DFT results

1. a-SiO2 with 4.1 OH/nm², reaction O-H* + O-Fe(C5H5)* → (O)2Fe* + CpH (later ligand exchange; following O-H* + FeCp2 → O-Fe(C5H5)* + CpH; the grafted Fe is bonded to one O and one OH of the surface), surface cell area 1.45 nm²: ωB97M-V//r²SCAN+rVV10 (remark: not checked against measurements; its electronic state is in doubt; one patch of a glass that a learned potential made) E_rxn to the isolated products, best site sampled 0.93 eV
2. (100) silicon with a 2×1 dimer reconstruction and every dimer atom singly H-terminated, etch step F2(g) → F (on a further Si and a further Si) + F (on the site's neighbour Si), with the surface's Si-Si parted (the first reaction of F2 near the Si-Si dimer bond of (*Si)2(*SiH)SiH; biaxially strained by -2%), 1.14 nm² supercell: RPBE//r²SCAN+rVV10 (remark: not checked against measurements) energy change on forming the product from the separated reactants -5.02 eV
3. reaction [CH3][N]1[SiH]2[N]([CH3])[C]12[CH3]* → cyclo[C(CH3)(NCH3)N(CH3)SiH]* on Ni/Si-terminated NiSi(010) (axes b < a < c): optB88-vdW//rev-vdW-DF2 (remark: not checked against measurements; a pose with a barely broken bond is lower) ΔE_r (each adsorbed species calculated separately) 0.44 eV
4. non-crystalline ZnSnO3, reaction Zn-O + HF → Zn-F + H-O of one molecule with one Zn-O bond, for one 1.99 Å bond chosen as representative, with 4 O around the Zn under attack and 4 Zn around the leaving O, at 90°, 109° and 113° to the bond: rev-vdW-DF2 on r²SCAN+rVV10 geometries (remark: the same calculation in r2SCAN+rVV10 missed its lab check on reaction energies; a learned potential made the glass; other bonds change too; the search is unsure in glasses with a metal; the molecule falls apart with no barrier) energy of the product minus that of the free molecule plus the empty glass 0.32 eV
5. reaction SiH4* + Cl* -> SiH3* + HCl* on silicon-terminated NiSi2(111) precovered with 9.5 Cl/nm², 1.15 nm² surface supercell: RPBE//rev-vdW-DF2 (remark: not checked against measurements; the surface itself rearranges; the layer rearranges into a higher form than its reference, and a lower one may exist) ΔE_r (each adsorbed species calculated separately) 0.81 eV
6. (110) face of GaSb with no preadsorbed species, etch step *SbH2 + *SbH → *Sb + SbH3(g) (SbH3 forming from SbH2 and a neighbouring SbH; once the site has reacted with 3 HCl), 1.58 nm² supercell: r²SCAN+rVV10 (remark: not checked against measurements; other bonds change too; the initial surface may have a lower form) reaction energy ΔE with the products at infinite separation 1.76 eV, reaction energy (to the separated products, at the best site found) 0.90 eV, energy change to the adsorbed products prior to desorption 1.14 eV
7. elementary step CH3OH* → CH3O* + H* on CO-covered Ir(111) with 3.9 preadsorbed CO per nm², 1.03 nm² surface supercell: rev-vdW-DF2 (remark: not checked against measurements) ΔE_r (each adsorbed species calculated separately) 0.30 eV
8. dissociation of adsorbed SiI into adsorbed I and Si on the Co/Si-terminated CoSi2(110) surface: optB88-vdW//rev-vdW-DF2 (remark: not checked against measurements) ΔE_r (each adsorbed species calculated separately) 0.00 eV
9. hydroxylated β-Ga2O3 substrate, (010) face, OH site density 5.8 nm^-2 (terminal) and 5.8 nm^-2 (bridging), reaction O-H* + WF6 → O-WF5* + HF (first ligand exchange), surface cell area 1.37 nm²: r²SCAN+rVV10 (remark: not checked against measurements) energy of the separated products relative to the separated reactants -0.49 eV, ΔE_rxn from the separated reactants to the separated products, at the most favourable site found -0.90 eV, energy of reaction from isolated reactants to adsorbed products, before any product desorbs -1.05 eV, E_des of the gaseous product 0.55 eV
10. W(CO)3(a) → W(CO)2(a) + CO(a) on the tungsten (110) surface: optB88-vdW//rev-vdW-DF2 (remark: this method puts whole depositions too far uphill) ΔE_r (each adsorbed species calculated separately) -0.08 eV
11. splitting of adsorbed CN into adsorbed carbon and nitrogen atoms on the molybdenum (321) surface already carrying 9.0 carbon atoms per square nanometer, 1.11 nm² surface supercell: RPBE//rev-vdW-DF2 (remark: not checked against measurements; the surface itself rearranges; the search may have missed a lower arrangement of the layer; may include a further rebuilding of the surface) ΔE_r (each adsorbed species calculated separately) -0.66 eV
12. reaction Ru(chd)(CO)* → Ru(CO)* + chd* on Al/Ru-terminated RuAl(110), chd: 1,3-cyclohexadiene: optB88-vdW//rev-vdW-DF2 (remark: this method puts whole depositions too far uphill) ΔE_r (each adsorbed species calculated separately) 0.63 eV
13. the reaction Ni(cyclo[C(CHCH3)CHCHCHCH])* → Ni* + cyclo[C(CHCH3)CHCHCHCH]* on Al-terminated NiAl(100): RPBE//rev-vdW-DF2 (remark: this method puts whole depositions too far uphill) ΔE_r (each adsorbed species calculated separately) -0.19 eV
14. RhCl(CO)2(a) → RhCl(CO)(a) + CO(a) on the rhodium (100) surface: RPBE//rev-vdW-DF2 (remark: this method puts whole depositions too far uphill) ΔE_r (each adsorbed species calculated separately) -0.40 eV
15. amorphous GeS2, reaction S-S + H2O → S-OH + H-S of one molecule with one S-S bond, at one 2.05 Å bond picked for a low product, with the attacked S bonded to 2 S, and the leaving S to 1 S and 1 Ge at an angle of 98° to the bond: rev-vdW-DF2 on r²SCAN+rVV10 geometries (remark: the same calculation in r2SCAN+rVV10 missed its lab check on reaction energies; a learned potential made the glass) energy of the product minus that of the free molecule plus the empty glass 0.59 eV
16. reaction Sc(cyclo[CCHCHCHCH])* → Sc* + cyclo[CCHCHCHCH]* on Sc/Si-terminated ScSi(010) (axes c < a < b): r²SCAN+rVV10//rev-vdW-DF2 (remark: this method puts whole depositions too far uphill) ΔE_r (each adsorbed species calculated separately) 1.65 eV